DFT results

compound & functional & remark & result \\
\hline
cubic CoSi2(111) on top of hexagonal InGaO3(0001) & r2SCAN+rVV10 & this method failed a lab check: work of separation & separation work 1.84 J m⁻² \\
cubic Fe3Al(110) on top of tetragonal TaAs(001) & r2SCAN+rVV10 & - & smallest cross-interface atomic separation 2.46 Å; work function of Fe3Al minus that of TaAs 0.503 eV \\